{"formula": "WBr5 + CH3CH2OH → W(CH3CH2O)Br4 + HBr (gas-phase protonolysis)", "xc": "transition-state theory with Eckart tunneling on PBE0-D3(BJ)//ωB97X-D3(BJ)", "remark": "the same calculation in ωB97M-V missed its lab check on rates; strong spin-orbit coupling is left out", "log10 of the rate constant in cm³ molecule⁻¹ s⁻¹ (100 °C, high-pressure limit)": -14.0, "log10 of the rate constant in cm³ molecule⁻¹ s⁻¹ (200 °C, high-pressure limit)": -14.3, "log10 of the rate constant in cm³ molecule⁻¹ s⁻¹ (300 °C, high-pressure limit)": -14.4, "log10 of the rate constant in cm³ molecule⁻¹ s⁻¹ (400 °C, high-pressure limit)": -14.5}
{"formula": "pre-reaction complex of the gas-phase ligand exchange Hf(CH3O)4 + Zn(C2H5)2 → Hf(C2H5)(CH3O)3 + Zn(C2H5)(CH3O)", "case": "singlet", "xc": "r2SCAN-D4//ωB97X-D3(BJ)", "remark": "not checked against measurements", "enthalpy at 298 K relative to the separated reactants [kJ/mol]": -42.9}
{"formula": "bare monoclinic HfO2(001)", "case": "F atom (in F4Mo; bonded to Mo, and to 2 Hf of the surface) of reacted MoF6 (split into F4Mo (on Hf and O) and 2 × F (on Hf)), coverage 0.95 per nm²", "xc": "r2SCAN on r2SCAN+rVV10 geometries", "remark": "the surface is metastable, as it has a lower form; other products may be lower", "Bader charge of F (ground state) [e]": -0.77, "Bader charge of F (with the core hole, counting its charge) [e]": -0.04, "adsorbate's gain of Bader electrons with the core hole (which overstates the charge transfer)": 0.20}
{"formula": "HfO2 (polar orthorhombic Pca2₁) doped with Er on 6.25% of the cation sublattice and charge-balanced by vacancies on 1.56% of O sites", "case": "clamped to the polar phase's (111) plane at -2% biaxial strain, in its own lowest orientation, one quasi-random Hf30Er2O63 cell", "xc": "r2SCAN+rVV10", "mean Bader charge of Er [e]": 2.19, "mean Bader charge of Hf [e]": 2.72, "mean Bader charge of O [e]": -1.37}
{"formula": "nickel monoaluminide", "sg": "No. 221", "case": "Ca impurity, rich limits set by the pure elements or spontaneous vacancies, ignoring other compounds", "xc": "optB86b-vdW on r2SCAN geometries", "remark": "the same calculation in r2SCAN missed its lab check", "equilibrium activation energy of diffusion by Al vacancies, from its most stable site (Ni-rich) [eV]": 2.32, "equilibrium activation energy of diffusion by Al vacancies, from its most stable site (Al-rich) [eV]": 3.38}
{"formula": "gallium phosphide", "case": "Cu_Ga, charge -1, spin 1/2, about C1 symmetry, nucleus: Ga with 4 P at 2.36 to 2.38 Å, 3.75 Å from the atom with the most spin, mean of 2 alike", "xc": "DD-PBE0 on HSE06 geometries", "net spin on the atom (in its Voronoi cell) [electrons]": 0.017}
{"formula": "ordered Hf0.5Zr0.5O2", "sg": "No. 7", "case": "N_O-Ti_Hf, polar orthorhombic phase, Hf and Zr in alternate (001) planes, charge +1, at a 3-fold site of O, C1 symmetry, local vibrational mode: the only one, mainly a stretch of O-N", "xc": "r2SCAN", "remark": "its lab check passed, but had no case like this; may lie within the host's longitudinal optical band", "harmonic wavenumber [cm-1]": 825, "harmonic wavenumber (¹⁵N in place of ¹⁴N at the defect's N) [cm-1]": 811, "harmonic wavenumber (¹⁸O in place of ¹⁶O at an O 1.50 Å from the defect's N) [cm-1]": 809}
{"formula": "first transition state in the aqueous cleavage of the Si-O bond of Si(OH)3-OAl(OH)3⁻ (a cluster model of a silicate of Al) by water (helped by H3PO4)", "case": "3 further explicit waters, etchant at 1 mol/L, associative path; at this point: Si-O forms and H transfer", "xc": "ωB97M-V/SMD//B3LYP-D4", "Si-O Wiberg bond order (bond to the leaving group)": 0.62, "intrinsic atomic orbital charge on the central Si [e]": 1.89, "intrinsic atomic orbital charge on the leaving O [e]": -0.95, "Si-O Wiberg bond order (forming bond)": 0.35}
{"formula": "In-Ga-Zn oxide (amorphous, 1:1:2 metal atomic ratio)", "case": "Zn atom (bonded to 4 O; 3.51 Å from the defect) at an O vacancy (charge 0; the missing O was bonded to 2 In and 2 Zn; nearest metals Zn at 1.6 Å, In at 1.9 Å, In at 2.4 Å, Zn at 2.6 Å and Ga at 3.3 Å)", "xc": "r2SCAN", "remark": "such values missed their lab check; a learned potential made the glass", "quadrupole coupling C_Q of ⁶⁷Zn [MHz]": -17.4, "field-gradient asymmetry η": 0.62}
{"formula": "antimonselite (antimony selenide)", "case": "Ru_i", "xc": "DD-RSH-CAM", "remark": "a lower state may be missing; less sure for a partly filled d or f shell; a charge may not be stable; this method missed its lab check", "transition level above valence band (+3/+2) [eV]": 0.28, "transition level below conduction band (+3/+2) [eV]": 1.09}
{"formula": "reaction MoH2Cp2* → MoH2(Cp)* + (Cp)* on Mo(111)", "xc": "r2SCAN+rVV10//rev-vdW-DF2", "remark": "the same calculation in rev-vdW-DF2 missed its lab check; the barrier may be far too high, as the path may not begin at the reactant's lowest pose; it probably has a faster way to split; no saddle, as the path falls straight to the products", "energy of the proposed path's top relative to the gas-phase reactant [eV]": -4.42}
{"formula": "SiO2(101) (α-cristobalite, 4.9 single silanols/nm²)", "case": "band of the N-H stretch of hydrogen-bonded NH2 bonded to Mo (one mode per cell) at the reacting site after the step O-MoOCl3* + NH3 → O-MoOCl2(NH2)* + HCl (earlier: MoOCl4 binds at O-H and loses Cl as HCl), 1.6 nm² cell", "xc": "rev-vdW-DF2", "remark": "the product may have lower forms", "mean length of the stretching bonds [Å]": 1.036}